1. a regular C-C bond with added 2 H near the interface of SiO2 on the polar faces of 4H-SiC (model 4), 1.1 Å into the 4H-SiC from interface 1, the Si face, (0001), of 4H-SiC against SiO2: r2SCAN meta-GGA (remark: one site in one model; the passivant doesn't stay bonded at the defect; its depth differs with its charge; not checked against measurements) binding energy (positive if bound) relative to 2 separate atoms of interstitial H 7.2 Å into the 4H-SiC (Fermi level at the VBM of 4H-SiC) 2.30 eV